{"formula": "orthorhombic AlGaRb2Se4", "sg": "Fddd", "xc": "DFT-HSE06", "calculated lowest direct bandgap [eV]": 3.30, "calculated Eg (with SOC) [eV]": 3.30}
{"formula": "YCuSe2", "sg": "P2/m", "xc": "DFT-r2SCAN", "C46 [GPa]": 7.6}
{"formula": "tetragonal In5RuLa", "sg": "P4/mmm", "xc": "DFT-r2SCAN", "imaginary part of the interband dielectric function at 0.5 eV": 45, "imaginary part of the interband dielectric function at 0.75 eV": 34, "imaginary part of the interband dielectric function at 1 eV": 31, "imaginary part of the interband dielectric function at 1.25 eV": 23, "imaginary part of the interband dielectric function at 1.5 eV": 21, "imaginary part of the interband dielectric function at 2 eV": 24}
{"formula": "rhombohedral Cu4ScSi2", "sg": "R-3m", "xc": "DFT-r2SCAN", "average QTAIM charge of Sc [e]": 1.60, "average QTAIM charge of Cu [e]": -0.18, "average QTAIM charge of Si [e]": -0.45}
{"formula": "rhombohedral GdKPo2", "sg": "R-3m", "xc": "r2SCAN+rVV10", "volume per atom [Å^3/atom]": 37.9}
{"formula": "monoclinic CoLi2GeO4", "sg": "Pc", "xc": "r2SCAN+U", "largest local spin moment inside an integration sphere [μB]": 2.50, "energy of the most stable non-altermagnetic spin configuration with respect to the most stable altermagnetic one [meV per magnetic atom]": -2.8}
{"formula": "triclinic C11H18N2O2", "sg": "P-1", "xc": "r2SCAN+rVV10", "shear elastic modulus [GPa]": 6.7, "elastic modulus [GPa]": 16.9, "ν": 0.27, "mass density [g/cm³]": 1.34, "bulk modulus B [GPa]": 11.7, "universal anisotropy index (5G_V/GR + KV/KR − 6)": 1.9}
{"formula": "triclinic InSeO3F", "sg": "P-1", "xc": "DFT-r2SCAN", "minimum selenium–oxygen bond distance d_min [Å]": 1.68, "minimum indium–oxygen bond distance d_min [Å]": 2.09, "minimum indium–fluorine bond distance d_min [Å]": 2.10}
{"formula": "Li2AgHgF6", "sg": "P1", "xc": "DFT-r2SCAN", "me* (DOS) [m₀]": 10, "effective DOS Nc (T = 300 K) [cm⁻³]": 8e+20, "CB1–CB2 separation within the CBM spin channel [eV]": 1.44, "hole effective mass [m₀]": 4.7, "valence-band density-of-states effective mass [m₀]": 5.3, "effective density of states for holes at T = 300 K [cm⁻³]": 3.1e+20}
{"formula": "tetragonal BeZn3Se4", "sg": "I-42m", "xc": "r2SCAN + SOC", "valence-band split-off energy [eV]": 0.38, "valence-band spin splitting [meV]": 0.00, "conduction-band spin splitting [meV]": 0.00}
{"formula": "monoclinic Sn2GaNa5", "sg": "P2_1/m", "xc": "DFT-r2SCAN", "E_form [eV/atom]": -0.23}
{"formula": "tetragonal Ag3MgBa2Sb4", "sg": "P-4m2", "xc": "r2SCAN+rVV10", "volume per atom [Å^3/atom]": 27.4}